First-principles data

WC run on Ir10MoTa [C2/m, No. 12] (remark: doubtful: it includes the strain energy of another functional's geometry) finished: MoIr5–TaIr5 mixing energy (Cmmm endmembers as reference) = -1.121 meV atom⁻¹